## thulium-doped tetragonal Hf0.5Zr0.5O2 (space group P42/nmc) with Tm on 12.5% of its cation sites and compensating vacancies on 3.12% of its O sites, fully relaxed Hf14Zr14Tm4O62 supercell, one special quasi-random structure
HSE06 results
remark: not checked against measurements; the tetragonal cell is distorted, and is tetragonal only on average
mean optical permittivity: 4.48

## Pca2₁ Hf0.5Zr0.5O2 with Mg on 6.25% and Ta on 12.5% of the cation sites, fully relaxed Hf13Zr13Ta4Mg2O64 supercell, one special quasi-random structure
HSE06 results
remark: not checked against measurements
mean optical permittivity: 4.56

## tetragonal P42/nmc ZrO2 with Zn and W substituting 6.25% and 6.25% of the cations, respectively, fully relaxed Zr28Zn2W2O64 supercell, one special quasi-random structure
r2SCAN results
remark: not checked against measurements; the tetragonal cell is distorted, and is tetragonal only on average
mean optical permittivity: 5.07

## tetragonal (P42/nmc) Hf0.5Zr0.5O2 doped with 12.5 at.% Ti (cation basis), epitaxial constraint: polar phase (111), biaxial strain -2%, orientation of lowest energy for this phase, 1 SQS, Hf14Zr14Ti4O64
PBEsol results
remark: not checked against measurements; the tetragonal cell is distorted, and is tetragonal only on average
mean optical permittivity: 5.51

## monoclinic (P21/c) Hf0.5Zr0.5O2 with Gd on 6.25% of the cation sites, Si on 3.12% of the cation sites and compensating vacancies on 1.56% of the O sites, stress-free, one quasi-random Zr15Hf14Gd2SiO63 cell
HSE06 results
remark: not checked against measurements
mean optical permittivity: 4.27

## Pca2₁ HfO2 with Al on 6.25% and W on 3.12% of the cation sites, fully relaxed Hf29Al2WO64 supercell, one special quasi-random structure
HSE06 results
remark: not checked against measurements
mean optical permittivity: 4.38

## polar orthorhombic (Pca21) HfO2 with Mg on 6.25% of the cation sites and Nb on 12.5% of the cation sites, stress-free, one quasi-random Hf26Nb4Mg2O64 cell
PBEsol results
remark: not checked against measurements
mean optical permittivity: 5.32

## tetragonal (P42/nmc) ZrO2 doped with 6.25 at.% Sn (cation basis), epitaxial constraint: polar phase (111), biaxial strain -2%, orientation of lowest energy for this phase, 1 SQS, Zr30Sn2O64
LDA results
remark: not checked against measurements
mean optical permittivity: 5.55